monoclinic HfO<sub>2</sub>, defect pair of C replacing O and S replacing O, charge -2, at a 4-fold site of O and a 3-fold site of O, C1 symmetry, local vibrational mode: the only one / r2SCAN meta-GGA (remark: its lab check passed, but had no case like this; may lie within the host's longitudinal optical band) / isotope shift of the harmonic wavenumber (¹³C in place of ¹²C at the defect's C) -27.0 cm-1
diamond cubic Si, defect pair of substitutional B and C in an interstitial position, charge +1, C3v symmetry, local vibrational mode: the highest of 2, mainly a stretch of C-B / r2SCAN meta-GGA (remark: the structure may be metastable in r2SCAN) / isotope shift of the harmonic wavenumber (¹³C in place of ¹²C at the defect's C) -21.0 cm-1 / isotope shift of the harmonic wavenumber (¹⁰B in place of ¹¹B at the defect's B) 41.8 cm-1
4H-SiC [P63mc], Sc on Si's site next to interstitial C, 4H polytype, charge -2, Cs symmetry, local vibrational mode: the 2nd highest of 3, mainly a stretch of Si-C / r2SCAN meta-GGA / isotope shift of the harmonic wavenumber (¹³C in place of ¹²C at the defect's C) -16.1 cm-1 / isotope shift of the harmonic wavenumber (¹³C in place of ¹²C at a C 1.38 Å from the defect's C) -15.8 cm-1
low quartz (SiO<sub>2</sub>), defect pair of C replacing Si and N replacing O, charge -1, C1 symmetry, local vibrational mode: the highest of 4, shared by the defect's C and N / r2SCAN meta-GGA (remark: its lab check passed, but had no case like this; the structure may be metastable in r2SCAN) / isotope shift of the harmonic wavenumber (¹⁵N in place of ¹⁴N at the defect's N) -28.5 cm-1 / isotope shift of the harmonic wavenumber (¹³C in place of ¹²C at the defect's C) -15.9 cm-1
α-Al2O3 [R-3c], C on Al's site next to interstitial O, charge +1, C1 symmetry, local vibrational mode: the 4th highest of 4 / r2SCAN meta-GGA (remark: its lab check passed, but had no case like this) / isotope shift of the harmonic wavenumber (¹³C in place of ¹²C at the defect's C) -2.8 cm-1 / isotope shift of the harmonic wavenumber (¹⁸O in place of ¹⁶O at the defect's O) -11.2 cm-1
wurtzite GaN [P6<sub>3</sub>mc], defect pair of a Ga vacancy and H in an interstitial position, charge -1, C1 but nearly Cs symmetry, local vibrational mode: the highest of 4, mainly a stretch of N-H / r2SCAN meta-GGA / isotope shift of the harmonic wavenumber (D in place of the defect's H) -882.8 cm-1 / harmonic H/D wavenumber ratio (D in place of the defect's H) 1.369 / isotope shift of the harmonic wavenumber (¹⁵N in place of ¹⁴N at an N 1.03 Å from the defect's H) -7.2 cm-1
β-Si<sub>3</sub>N<sub>4</sub>, C replacing N, charge -1, Cs symmetry, local vibrational mode: the only one / r2SCAN meta-GGA (remark: may lie within the host's longitudinal optical band) / isotope shift of the harmonic wavenumber (¹³C in place of ¹²C at the defect's C) -32.8 cm-1 / isotope shift of the harmonic wavenumber (³⁰Si in place of ²⁸Si at a Si 1.73 Å from the defect's C) -3.3 cm-1